Computed values

formula; system; functional; remark; Fermi level above the amorphous In3GaZn2O8 VBM at which charge states +1 and 0 have equal formation energy [eV]
an O vacancy with 2 N in place of 2 O beside it near the interface of amorphous HfO2 on amorphous In3GaZn2O8; 0.1 Å into the amorphous HfO2 from interface 1; HISS; "one site in one model; a metastable level in HSE06; the defect moves or rebonds away from this site; includes a wider rearrangement of the stack; the same calculation in HSE06 missed its lab check"; 1.12